{"formula": "gas-phase dissociative ionization e⁻ + GaMe3(OH2) → GaMe2(OH2) + CH3⁺ + 2 e⁻", "xc": "PBE0-D3(BJ)//ωB97X-D3(BJ)", "remark": "not checked against measurements", "reaction threshold energy from thermochemistry at 0 K [eV]": 13.19}
{"formula": "electron-impact ion-pair formation from gas-phase V(OH) giving V⁺ + OH⁻", "xc": "r2SCAN-D4//ωB97X-D3(BJ)", "remark": "not checked against measurements", "reaction threshold energy from thermochemistry at 0 K [eV]": 9.72}
{"formula": "the gas-phase dissociative ionization e⁻ + MgH(NH2) → MgH⁺ + NH2 + 2 e⁻", "xc": "r2SCAN-D4//ωB97X-D3(BJ)", "remark": "not checked against measurements", "reaction threshold energy from thermochemistry at 0 K [eV]": 10.47}
{"formula": "gas-phase dissociative ionization e⁻ + ZrCp → Zr + Cp⁺ + 2 e⁻", "xc": "CCSD(T)//ωB97X-D3(BJ)", "remark": "not checked against measurements; a ground state's spin is unsure; an atom's spin-orbit lowering may be too small", "reaction threshold energy from thermochemistry at 0 K [eV]": 12.42}
{"formula": "gas-phase electron-impact dissociative ionization CF₃I + e⁻ → I⁺ + CF₃ + 2e⁻", "xc": "B2GP-PLYP-D3(BJ)//ωB97X-D3(BJ)", "remark": "this method's mean absolute error is over its lab check's limit", "reaction threshold energy from thermochemistry at 0 K [eV]": 12.43}
{"formula": "gas-phase dissociative electron attachment e⁻ + Mg(OH)(OtBu) → Mg(OtBu)⁻ + OH", "xc": "r2SCAN-D4//ωB97X-D3(BJ)", "remark": "not checked against measurements", "reaction threshold energy from thermochemistry at 0 K [eV]": 3.28}
{"formula": "reaction SeCl(NH₂)(g) + e⁻ → Se(NH₂)⁺(g) + Cl(g) + 2e⁻", "xc": "ωB97M-V//ωB97X-D3(BJ)", "remark": "not checked against measurements; spin-contaminated", "reaction threshold energy from thermochemistry at 0 K [eV]": 11.09}
{"formula": "reaction TiF(NH₃)(g) + e⁻ → Ti(NH₃)⁺(g) + F(g) + 2e⁻", "xc": "r2SCAN-D4//ωB97X-D3(BJ)", "remark": "not checked against measurements; a ground state's spin is unsure", "reaction threshold energy from thermochemistry at 0 K [eV]": 11.54}
{"formula": "gas-phase ion-pair formation e⁻ + Ir(CO)(PMe3) → Ir(PMe3)⁻ + CO⁺ + e⁻", "xc": "PBE0-D3(BJ)//ωB97X-D3(BJ)", "remark": "not checked against measurements; includes a large, rough spin-orbit shift; a ground state's spin is unsure", "reaction threshold energy from thermochemistry at 0 K [eV]": 16.42}
{"formula": "gas-phase ion-pair process e⁻ + GeH₂(NH₂)₂ → GeH₂(NH₂)⁺ + NH₂⁻ + e⁻", "xc": "B2GP-PLYP-D3(BJ)//ωB97X-D3(BJ)", "remark": "not checked against measurements", "reaction threshold energy from thermochemistry at 0 K [eV]": 9.72}
{"formula": "reaction ScH₂(OH)(g) + e⁻ → ScH(OH)⁺(g) + H(g) + 2e⁻", "xc": "r2SCAN-D4//ωB97X-D3(BJ)", "remark": "not checked against measurements", "reaction threshold energy from thermochemistry at 0 K [eV]": 9.21}
{"formula": "electron-impact fragmentation of SnHF gas into the cation SnH⁺ and the atomic anion F⁻", "xc": "ωB97M-V//ωB97X-D3(BJ)", "remark": "not checked against measurements", "reaction threshold energy from thermochemistry at 0 K [eV]": 8.86}
{"formula": "the gas-phase dissociative ionization e⁻ + GeCl3(StBu) → GeCl3⁺ + StBu + 2 e⁻", "xc": "r2SCAN-D4//ωB97X-D3(BJ)", "remark": "not checked against measurements", "reaction threshold energy from thermochemistry at 0 K [eV]": 11.52}
{"formula": "electron-impact fragmentation of AsFCl gas into the cation AsF⁺ and the atomic anion Cl⁻", "xc": "B2GP-PLYP-D3(BJ)//ωB97X-D3(BJ)", "remark": "not checked against measurements", "reaction threshold energy from thermochemistry at 0 K [eV]": 9.02}
{"formula": "reaction Hf(OH)₂(g) + e⁻ → Hf(OH)⁻(g) + OH(g)", "xc": "PBE0-D3(BJ)//ωB97X-D3(BJ)", "remark": "not checked against measurements", "reaction threshold energy from thermochemistry at 0 K [eV]": 5.37}
{"formula": "gas-phase ion-pair process e⁻ + ZrCl₂(OH) → ZrCl₂⁺ + OH⁻ + e⁻", "xc": "PBE0-D3(BJ)//ωB97X-D3(BJ)", "remark": "not checked against measurements", "reaction threshold energy from thermochemistry at 0 K [eV]": 11.19}
{"formula": "the gas-phase ion-pair formation e⁻ + SiF3Cl → SiF2Cl⁺ + F⁻ + e⁻", "xc": "r2SCAN-D4//ωB97X-D3(BJ)", "remark": "not checked against measurements", "reaction threshold energy from thermochemistry at 0 K [eV]": 12.13}
{"formula": "gas-phase dissociative electron attachment e⁻ + GeCl3(acac) → GeCl3⁻ + acac", "case": "acac: acetylacetonato", "xc": "PBE0-D3(BJ)//ωB97X-D3(BJ)", "remark": "not checked against measurements", "reaction threshold energy from thermochemistry at 0 K [eV]": -0.88}
{"formula": "the gas-phase ion-pair formation e⁻ + ZnMe2(NCMe) → ZnMe(NCMe)⁺ + CH3⁻ + e⁻", "case": "NCMe: acetonitrile", "xc": "PBE0-D3(BJ)//ωB97X-D3(BJ)", "remark": "not checked against measurements", "reaction threshold energy from thermochemistry at 0 K [eV]": 7.89}
{"formula": "gas-phase dissociative ionization e⁻ + Y(MeCp)2 → Y(MeCp)⁺ + MeCp + 2 e⁻", "xc": "r2SCAN-D4//ωB97X-D3(BJ)", "remark": "not checked against measurements", "reaction threshold energy from thermochemistry at 0 K [eV]": 9.34}
{"formula": "gas-phase dissociative ionization e⁻ + Ta(NEt2)2 → Ta(NEt2) + NEt2⁺ (rearranged) + 2 e⁻", "xc": "ωB97M-V//ωB97X-D3(BJ)", "remark": "not checked against measurements", "reaction threshold energy from thermochemistry at 0 K [eV]": 9.02}
{"formula": "the gas-phase dissociative ionization e⁻ + ZrOF → ZrO + F⁺ + 2 e⁻", "xc": "B2GP-PLYP-D3(BJ)//ωB97X-D3(BJ)", "remark": "not checked against measurements; a ground state's spin is unsure", "reaction threshold energy from thermochemistry at 0 K [eV]": 23.67}
{"formula": "P(OH)(g) + e⁻ → P(g) + OH⁻(g)", "xc": "B2GP-PLYP-D3(BJ)//ωB97X-D3(BJ)", "remark": "not checked against measurements", "reaction threshold energy from thermochemistry at 0 K [eV]": 1.96}
{"formula": "electron-induced dipolar dissociation (DD) of an isolated GaI molecule into Ga⁺ and I⁻", "xc": "PBE0-D3(BJ)//ωB97X-D3(BJ)", "remark": "not checked against measurements", "reaction threshold energy from thermochemistry at 0 K [eV]": 6.56}